First-principles data

When an In atom (with a share of the trapped electrons; neighbours O at 2.08, 2.26, 2.27 and 2.49 Å; nearest metal Ga at 2.61 Å; 1.78 Å from the defect) at an O vacancy (charge 0; the missing O was bonded to 1 In, 1 Ga and 1 Zn; nearest metals Ga at 1.5 Å, Zn at 1.8 Å, In at 1.8 Å, In at 3.4 Å and Zn at 3.4 Å) in a-InGaZnO4 cooled at a rate of 3 × 10¹² K/s is calculated with r2SCAN (remark: such values missed their lab check, which had only other elements; a learned potential made the glass), the ¹¹⁵In nuclear quadrupole coupling constant (C_Q) is -409 MHz and the asymmetry η_Q of the quadrupole coupling tensor is 0.68.